Calculated properties

When Lu$_{3}$GaO [Pm$\bar{3}$m] is calculated with r2SCAN, the volume per atom is 19 Å³/atom.
We ran PBEsol on Sc$_{2}$CuInO$_{5}$ [P3m1] and found that its volume per atom is 12 Å³/atom.